Calculated properties

Crystal & Space group & System & Method & Remark & Result \\
\hline
Sr2CaHf2O7 & I4mm, no. 107 & at 4.5 GPa & DFT (PBE) & - & volume 14.2 Å³/atom \\
Cd7S6Se & R3m, no. 160 & -1.5% biaxial strain in the (0001) plane & PW91 & - & conduction-band effective mass 0.11 m₀ \\
CsCl-type ruthenium monosilicide & - & - & DFT (PBE) & - & transverse wave speed cT in a polycrystalline solid 3.524 km/s; θD from elastic constants 503.3 K \\
ordered Sc0.75In0.25N & C2/m, no. 12 & C2/m order with 42% unlike pairs & PET-OMat-S (machine-learned potential) & - & volume 11.9 Å³/atom \\
TiSn2SSe5 & - & 2D slab & DFT (r2SCAN) & doubtful & IP 5.83 eV \\
MoReS2Te2 & P3m1, no. 156 & - & LAK & doubtful: it includes the strain energy of another functional's geometry & E_f -0.21 eV per atom \\
CuGaSSe & P3m1, no. 156 & +0.5% biaxial strain in the (11-20) plane & PET-OMat-S (machine-learned potential) & - & E(ε) − E(0) 0.277 meV per atom; average in-plane stress (tensile positive) 0.437 GPa \\
ordered Hg0.5Zn0.5S0.5Se0.5 & R3m, no. 160 & -1.2% uniaxial strain along [0001] & Stillinger-Weber (force field) & without LO-TO splitting & highest-frequency Γ mode without LO–TO splitting 426 1/cm \\